Calculated properties

According to r2SCAN+U, the lutetium copper oxide Lu₃CuO₆ (Ibca) has a mass per unit volume of 8.91 g/cc and a decomposition energy ΔEd (compound minus competing phases) of 93 meV per atom. In experiments on MnO (manganosite, Fm-3m), the density is 5.36 g/cm³ (specific gravity of mineral). According to r2SCAN+U, manganese monoxide (P6₃/mmc) has a mass per unit volume of 5.36 g/cc and a decomposition energy ΔEd (compound minus competing phases) of 38 meV per atom. According to r2SCAN, KBaNbMoO6 (P-43m) has a mass per unit volume of 5.88 g/cc, a decomposition energy ΔEd (compound minus competing phases) of -1 meV per atom, a cohesive energy of 5.92 eV/atom and a total density of states (TDOS) at EF of 0.06 per eV per atom. At the r2SCAN level, the indium gallium oxide InGaO (P2₁/c) shows a mass per unit volume of 5.73 g/cc, a cohesive energy of 3.86 eV/atom and a total density of states (TDOS) at EF of 0.08 per eV per atom.